Crystal & Symmetry & Theory & Bulk modulus B [GPa] \\
\hline
La$_2$RhPd & P4/mmm, tetragonal & PET-OMat-S (machine-learned potential) & 74 \\
Nb$_6$CN$_2$ & P$\bar{3}$1m, trigonal & MACE-MPA-0 (machine-learned potential) & 254 \\
BeCd$_2$ZnSe$_4$ & R3m, rhombohedral & PBEsol & 58 \\
Nb3Ni & Pm-3n & HSE06 & 196 \\